First-principles data

compound & system & theory & remark & result \\
\hline
the reaction CHNH2* → CHNH* + H* on Cu(111) & - & rev-vdW-DF2 & not checked against measurements & ΔE_rxn (species adsorbed separately) 0.10 eV \\
CHCHCO* + O* → CCHCO* + OH* step on the (0001) surface of Co & - & rev-vdW-DF2 & not checked against measurements & ΔE_rxn (species adsorbed separately) 0.33 eV \\
amorphous MoO3 with 4.1 OH per nm² (a model of molybdenum's native oxide) & reaction O-H* + SiMe2(NMe2)2 → O-SiMe2(NMe2)* + HNMe2 (SiMe2(NMe2)2 = bis(dimethylamino)dimethylsilane), 1.46 nm² cell & optB88-vdW//r2SCAN+rVV10 & not checked against measurements; one patch of a glass that a learned potential made & E(separated products) − E(separated reactants) -1.25 eV \\
surface dissociation step SiHCl3* + * → SiCl3* + H* on Co/Si-terminated CoSi(100) & - & r2SCAN+rVV10//rev-vdW-DF2 & not checked against measurements; a pose with a barely broken bond is lower; the slab's lower magnetic state isn't used & ΔE_rxn (species adsorbed separately) -0.49 eV \\
scission of surface-bound MoO(CH2CHCHCH2) into surface-bound MoO and CH2CHCHCH2 on Mo(110) & - & optB88-vdW//rev-vdW-DF2 & this method puts whole depositions too far uphill; close to its periodic image, so may depend on the cell's size & ΔE_rxn (species adsorbed separately) 0.48 eV \\
Ti–ligand bond scission in Ti(N(CH3)2)Cl2* giving TiCl2* + N(CH3)2* over Al-terminated Al3Ti(110) & - & optB88-vdW//rev-vdW-DF2 & this method puts whole depositions too far uphill & ΔE_rxn (species adsorbed separately) 0.19 eV \\
bare Si(100), with buckled dimers (p(2×2)) & reaction SiH4 → SiH3* + H*, 1.18 nm² cell & HSE06-D3(BJ)//r2SCAN+rVV10 & not checked against measurements & ΔE, separated reactants → adsorbed products -2.28 eV \\
amorphous Si3N4 with 4.3 NH2 and 4.3 NH per nm² & etch step (*N)2(*NH)Si(NH2) + H2O(g) → (*N)(*NH)Si(NH2)(OH) + *NH (H2O breaking the Si-N back bond (to *N)), at the Si that starts bonded to N at 1.71, N at 1.71, N at 1.81 and N at 1.85 Å, whose 1.85 Å bond breaks, 1.16 nm² cell & rev-vdW-DF2//r2SCAN+rVV10 & not checked against measurements; its edge-sharing tetrahedra may be unusually reactive; one patch of a glass that a learned potential made; one site of one small amorphous model; the surface is metastable, as it has a lower form & energy change on forming the product from the separated reactants -1.71 eV \\